formula, theory, remark, electron Schottky barrier [eV], hole Schottky barrier [eV]
monolayer GaSe on MoSi2(110), r2SCAN+rVV10 with HSE06 band edges, "this method failed a lab check: a barrier's change between two contacts, against spectra", 0.595, 2.393